First-principles data

* GeSb$_{2}$Se$_{2}$Te$_{2}$, nanosheet, uniaxial strain of +2% in the sheet plane, transverse to the shortest primitive vector, no Poisson relaxation: DFT (r2SCAN) (remark: doubtful) conduction band minimum below the vacuum level 4.11 eV
* CdI$_{2}$, nanosheet: PBE+D3(BJ) conduction band minimum below the vacuum level 3.69 eV
* MoSSe, nanosheet, uniaxial strain of +1.5% in the sheet plane, transverse to the shortest primitive vector, no Poisson relaxation: DFT-PBEsol (remark: doubtful) conduction band minimum below the vacuum level 4.48 eV
* CaI$_{2}$, nanosheet: DFT-PBEsol conduction band minimum below the vacuum level 2.93 eV
* Te$_{2}$W, nanosheet, uniaxially strained by +3% along a shortest lattice vector, transverse dimensions unchanged: DFT-PBEsol conduction band minimum below the vacuum level 3.77 eV
* MoSe$_{2}$, nanosheet: hybrid DFT (HSE06) conduction band minimum below the vacuum level 3.58 eV
* ClScTe, nanosheet: DFT-PBE conduction band minimum below the vacuum level 4.90 eV
* GeS$_{2}$Se$_{2}$Sn, nanosheet: LAK conduction band minimum below the vacuum level 5.44 eV
* InSbSeTe$_{2}$, nanosheet, biaxial strain ε$_{∥}$ = -1%: DFT-PBE (remark: doubtful) conduction band minimum below the vacuum level 4.80 eV
* Br$_{2}$Co, nanosheet: hybrid DFT (HSE06) conduction band minimum below the vacuum level 3.89 eV
* Cl$_{3}$In, nanosheet: DFT-PBE conduction band minimum below the vacuum level 4.20 eV
* S$_{4}$SnZr, nanosheet, biaxial strain ε$_{∥}$ = +0.5%: DFT-PBEsol conduction band minimum below the vacuum level 6.32 eV
* MoO$_{8}$V$_{2}$, nanosheet, uniaxial ε = +1% along the shortest lattice translation: DFT (LDA) (remark: doubtful) conduction band minimum below the vacuum level 7.50 eV
* ZrSSe, sheet: DFT (r2SCAN) (remark: doubtful) conduction band minimum below the vacuum level 5.11 eV
* MoTe$_{4}$W, nanosheet: HSE06@PBE conduction band minimum below the vacuum level 3.42 eV
* SSb$_{2}$Te$_{2}$, nanosheet: PBE0@PBE (remark: doubtful) conduction band minimum below the vacuum level 4.55 eV
* CaCl$_{4}$Zn, nanosheet, biaxial strain ε$_{∥}$ = +1.5%: DFT (r2SCAN) conduction band minimum below the vacuum level 3.70 eV
* Al3Se2S, sheet: DFT (LDA) conduction band minimum below the vacuum level 4.19 eV
* Hf$_{2}$S$_{4}$Se$_{3}$TeTi$_{2}$, nanosheet, uniaxial ε = +1.5% along the shortest lattice translation: rSCAN (remark: doubtful) conduction band minimum below the vacuum level 5.47 eV
* SeTeZr, nanosheet: DFT-PBE conduction band minimum below the vacuum level 5.31 eV
* WSe2, sheet: DFT (r2SCAN) conduction band minimum below the vacuum level 3.47 eV
* Hf$_{2}$S$_{2}$Se$_{4}$Zr, nanosheet, in-plane uniaxial ε = +1.5%, ⊥ shortest lattice translation: HSE06@PBE conduction band minimum below the vacuum level 4.58 eV
* Br$_{2}$Mn, nanosheet: hybrid DFT (HSE06) conduction band minimum below the vacuum level 3.09 eV
* BiScSe$_{2}$Te, nanosheet: hybrid DFT (HSE06) conduction band minimum below the vacuum level 4.84 eV